## ScZrN2(11-20) slab in No. 166, 4.8-Å-thick slab
PET-OMAD-S (machine-learned potential) results
surface energy per unit area: 3.17 J m-2

## Ta2Nb(10-10) slab in No. 164, 16.1-Å-thick slab
WC results
remark: doubtful: it includes the strain energy of another functional's geometry
surface energy per unit area: 2.91 J m-2

## Pb3CdS2Se2(10-10) slab in No. 166, 6.0-Å-thick slab
r²SCAN results
surface energy per unit area: 0.41 J m-2

## HfZrMoZn(110) slab in No. 99, 9.5-Å-thick slab
r²SCAN results
surface energy per unit area: 2.00 J m-2

## Cd2ZnSe3 in Cmc21, (110) surface, 4.1 Å film
PBEsol+D3 results
remark: doubtful: it includes the strain energy of another functional's geometry
surface energy per unit area: 0.50 J m-2

## YRuO3 in Pnma, (001) surface, 7.7 Å film
MACE-MPA-0 (machine-learned potential) results
surface energy per unit area: 1.36 J m-2

## MoReS2Te2 in Imm2, (110) surface, 5.0 Å film
LDA results
remark: doubtful: it includes the strain energy of another functional's geometry
surface energy per unit area: 0.73 J m-2

## CaMgCu(10-10) slab in No. 189, 6.5-Å-thick slab
HSE results
remark: doubtful: it includes the strain energy of another functional's geometry
surface energy per unit area: 0.78 J m-2

## Zr2N2O(101) slab in No. 139, 11.3-Å-thick slab
r²SCAN results
surface energy per unit area: 1.06 J m-2

## Sr6ZnBi2(10-10) slab in No. 189, 15.3-Å-thick slab
r²SCAN results
surface energy per unit area: 0.41 J m-2

## Fe5Pt4Pd(110) slab in No. 10, 6.9-Å-thick slab
GGA-PBEsol results
surface energy per unit area: 2.49 J m-2

## CaMgAuIn(010) slab in No. 36, 15.6-Å-thick slab
r²SCAN results
surface energy per unit area: 0.76 J m-2